ordered Zn0.8Hg0.2S in No. 160
functional: GGA-PBEsol
remark: without LO-TO splitting
highest optical phonon frequency at Γ: 338 1/cm

Tl2AgIrCl6 in No. 164
functional: TASK
CBM effective mass: 1.78 m0